Calculated properties

Calculations on the N_O defect in a-In-Ga-Zn-O with a cation ratio of In:Ga:Zn = 1:4:1 (at an O site with original Ga–O bond lengths of 1.81, 1.93 and 1.94 Å) with DD-PBE0 (remark: a learned potential made the glass; not checked against measurements, and a related check on crystals missed; a single hole may be bound too weakly; one site in one model; includes a lasting rearrangement of the glass) yield an effective correlation energy U of -0.64 eV.